Calculated properties

With r2SCAN meta-GGA, we obtain for tetragonal PdNi₂Sc₅ (I4/mcm) a mean Bader atomic volume of scandium of 13.1 Å3, a mean Bader atomic volume of nickel of 24.4 Å3 and a mean Bader atomic volume of palladium of 34.5 Å3. Calculations on monoclinic VSnSr₂O₆ (P2₁/c) with HSE06 hybrid DFT yield a maximum absolute local magnetic moment on V (atomic-sphere integration) of 0.79 μ_B. Calculations on rhombohedral GaFe₁₂Si₃ (R3̄m) with r2SCAN meta-GGA yield a Vzz(Ga) of 0.25 ×10²¹ V/m², an EFG asymmetry parameter η at the Ga site of 0.00, a magnitude of the Ga quadrupole coupling constant of 1.02 MHz and a highest NQR transition frequency for Ga of 0.512 MHz. With r2SCAN+rVV10, we obtain for monoclinic NbMnS₄ (C2/m) a calculated bandgap of 0.0 eV. With r2SCAN meta-GGA, we obtain for tetragonal Ga₂Pd₄MgY (P4/mmm) an electron occupation of the 4d subshell per yttrium atom of 2.0, an occupied Y 4d band center relative to the Fermi level of -3.26 eV, an electron occupation of the 4d subshell per palladium atom of 9.4, an occupied Pd 4d band center relative to the Fermi level of -3.41 eV, an electron occupation of the 4s subshell per gallium atom of 1.2 and an occupied Ga 4s band center relative to the Fermi level of -6.84 eV. Calculations on orthorhombic CuRu₆Ta₅ (Immm) with r2SCAN meta-GGA yield an interband ε2 at 0.5 eV of 62, an interband ε2 at 0.75 eV of 50, an interband ε2 at 1 eV of 34, an interband ε2 at 1.25 eV of 34, an interband ε2 at 1.5 eV of 31 and an interband ε2 at 2 eV of 23. Calculations on triclinic WP₄O₁₃ (P1̄) with r2SCAN+rVV10 yield a C45 of -2.6 GPa, a C46 of 0.7 GPa and a C56 of -0.3 GPa. With r2SCAN meta-GGA, we obtain for hexagonal Ga₄EuNa (P6̄m2) a magnitude of the Eu quadrupole coupling constant of 97.4 MHz and a highest NQR transition frequency for Eu of 29.2 MHz. With r2SCAN meta-GGA, we obtain for triclinic AgCsTeF₆ (P1) an electron m* at 19° relative to [11̄1] of 1.1 m_0, an electron m* at 23° relative to [101̄] of 1.8 m_0 and an electron m* at 8° relative to [011] of 2.9 m_0. Calculations on KNaPtH6 (P312) with HSE06 hybrid DFT yield a calculated direct band gap of 5.32 eV, a calculated E_gap with SO coupling of 4.74 eV and a calculated minimum direct band gap with spin-orbit coupling of 5.28 eV. Calculations on rhombohedral Ga₆Au₁₂Ba (R3̄m) with r2SCAN meta-GGA yield a D(EF) with spin-orbit interaction of 0.31 per eV per atom. With r2SCAN meta-GGA, we obtain for YFe2Si3 (Cmcm) a maximum integrated spin magnetization within an atomic sphere of 1.52 μ_B. Calculations on hexagonal Ta₂ScB₆ (P6/mmm) with r2SCAN meta-GGA yield a mean Bader atomic volume of scandium of 8.6 Å3, a mean Bader atomic volume of tantalum of 11.8 Å3 and a mean Bader atomic volume of boron of 8.5 Å3. With r2SCAN+rVV10, we obtain for monoclinic PaAuNaTe₃ (P2₁/m) a maximum integrated spin magnetization within an atomic sphere of 1.03 μ_B. Calculations on trigonal VAlLiF₆ (P3̄1c) with r2SCAN+U shifted to the HSE06 gap yield an absorption threshold for vertical transitions at α = 1 μm⁻¹ of 6.32 eV, a calculated onset energy in excess of the band gap Eg of 1.58 eV, an absorption threshold for vertical transitions at α = 10 μm⁻¹ of 9.90 eV, an optical absorption coefficient for vertical transitions at a wavelength of 589 nm of 0.00 per μm and a limiting efficiency of a 0.5-micrometre-thick solar cell based on the direct absorption spectrum of 0.0 %. Calculations on Mg8Ag6Zn (R-3) with r2SCAN meta-GGA yield a formation enthalpy of -0.1 eV/atom.